Computed values

1. a single Cu adatom on Cu(111) with a quarter monolayer of I: transition-state theory on r2SCAN+rVV10 (remark: not checked against measurements; the added element's arrangement is assumed; only a scale, as the barrier is under 3 kT) k_hop per path along the easiest direction (T = 400 °C) 2.1e+11 s⁻¹
2. InGaZnO₄ [P2/m], Fe substituting for Ga (Fe_Ga), Ga and Zn ordered in rows, charge 0, spin 5/2, about Cs symmetry, nucleus: In with 6 O at 2.15 to 2.21 Å, 3.62 Å from the atom with the most spin, mean of 2 alike: HSE (remark: the isotropic part lacks core polarization) ¹¹⁵In HFC tensor principal value closest to zero 1.64 MHz, intermediate-magnitude principal value of the ¹¹⁵In hyperfine tensor 1.80 MHz, ¹¹⁵In HFC tensor principal value of greatest magnitude 3.72 MHz
3. Rh: RPBE (remark: not checked against measurements) ρ₀λ figure of merit in the constant-mean-free-path approximation 3.31 ×10⁻¹⁶ Ω m²
4. indium gallium oxide (amorphous, 3 In per 1 Ga), In atom (bonded to 6 O at 2.14 to 2.29 Å), quenched sample no. 3, free of defects: LAK on r2SCAN geometries (remark: such values missed their lab check, which had only other elements; a learned potential made the glass) ¹¹⁵In quadrupolar coupling constant C_Q -170 MHz
5. GaMe3 adsorbed on hydroxylated wurtzite ZnO(10-10), with 3.0 terminal OH, 3.0 bridging OH and 3.0 H2O per nm², coverage 0.75 per nm², intact: r2SCAN+rVV10 (remark: not checked against measurements; a bond of the surface opens) energy of adsorption, negative when adsorption is favorable -1.07 eV
6. two-atom system of uncharged As and Au in free space, lowest electronic state found, classical scattering, repulsive part of the potential, Au projectile on a stationary As target, lab-frame energy: scalar-relativistic r2SCAN (remark: not checked against measurements) elastic stopping cross section at 363 eV 693 eV Å², elastic stopping cross section at 1089 eV 1380 eV Å², elastic stopping cross section at 3629 eV 2600 eV Å², elastic stopping cross section at 10887 eV 4320 eV Å²
7. EtCOOH adsorbed on bare Si(100), with buckled dimers (p(2×2)), associative (non-dissociative) adsorption at 0.85 nm⁻²: r2SCAN+rVV10 (remark: this method missed its lab check) energy of adsorption, negative when adsorption is favorable -1.67 eV
8. amorphous Al2O3 with 7.2 F per nm², top Al atom (originally bonded to 2 O and 2 F) carrying 1 py (py = pyridine), 1.11 nm² cell: r2SCAN+rVV10 (remark: one patch of a glass that a learned potential made; the surface is metastable, as it has a lower form) Bader atomic charge of Al 2.59 e, summed ligand Bader charge 0.07 e, Δz(Al), outward positive -0.49 angstrom, minimum Al-surface bond length 1.80 angstrom, number of unbroken bonds between the Al atom and the surface 4
9. B in place of one Mo atom 2.3 Å below the Mo/Si-terminated tetragonal MoSi2(110) surface, B relaxes off the site: BEEF-vdW on rescaled rev-vdW-DF2 geometries (remark: the same calculation in rev-vdW-DF2 missed its lab check on pure metals; metastable, as the impurity lies lower away from the site; reference state: metastable, as the impurity lies lower away from the site) impurity segregation energy, E(this site) − E(same site type 4.6 Å deep) -0.90 eV
10. oxygen-deficient Ga-doped rutile TiO₂ (2 Ti-site Ga and 1 O vacancy in 8 f.u.), lowest-energy arrangement considered, 0% biaxial epitaxial strain, (001) film, space group Cm, ideal rutile axes ordered a ≤ b, single-domain state at 0 K with strain held fixed: LDA (remark: the same calculation in r2SCAN+rVV10 missed its lab check; functionals disagree on whether it's polar; undoped rutile TiO2 comes out much too soft) smallest principal component of the static permittivity tensor 50.8, intermediate principal static dielectric constant 81.7, largest principal zero-frequency dielectric constant 177
11. hydroxylated (1̄11) face of monoclinic-phase ZrO₂ bearing 4.5 bridging OH groups per square nanometer, C atom (in C6H6N; bonded to N and 2 C) of the adsorbed product of the step OH* + aniline → NHPh* + H2O, surface coverage 0.75 nm⁻²: HSE06 ΔSCF on r2SCAN+rVV10 geometries (remark: its lab check passed, but had no case like this; the product may have lower forms) C 1s BE (vs. E_vac of the adsorbate-free surface, one-point calibration to experiment) 290.09 eV
12. hydroxyl-covered monoclinic HfO₂(1̄11) with OH densities of 2.3 nm⁻² (terminal) and 2.3 nm⁻² (bridging), C atom (bonded to 2 H and 2 C; one of 2 alike) of intact adsorbed BuNH2, surface coverage 0.76 nm⁻²: HSE06 ΔSCF on r2SCAN+rVV10 geometries (remark: not checked against measurements) core-level C 1s binding-energy shift (relative to C bonded to 2 H and 2 C in gaseous BuNH2, 1.52 and 1.52 Å from its heavy neighbours) -0.36 eV
13. gas-phase dissociative ionization e⁻ + MoF5(NHMe) → MoF4(NHMe)⁺ + F + 2 e⁻: ωB97M-V//ωB97X-D3(BJ) (remark: not checked against measurements) thermochemical threshold E_th(0 K) 12.35 eV
14. gas-phase dissociative electron attachment e⁻ + SiPh → Si⁻ + Ph: r2SCAN-D4//ωB97X-D3(BJ) (remark: not checked against measurements) thermochemical threshold E_th(0 K) 1.86 eV
15. step in which adsorbed CHCHCHCCHO and adsorbed O react to give adsorbed CCHCHCCHO and adsorbed OH on Ir(111): optB88-vdW//rev-vdW-DF2 (remark: not checked against measurements) energy of reaction with all species adsorbed separately 0.33 eV
16. ZrO₂, tetragonal, S.G. P42/nmc, 6.25% of cation sites occupied by Ti, epitaxially strained to the (001) plane of the polar phase at -3% biaxial strain, in its own lowest-energy orientation, single Zr₃₀Ti₂O₆₄ SQS: r2SCAN+rVV10 mean net Bader charge of Ti 2.33 e, mean net Bader charge of Zr 2.69 e, mean net Bader charge of O -1.33 e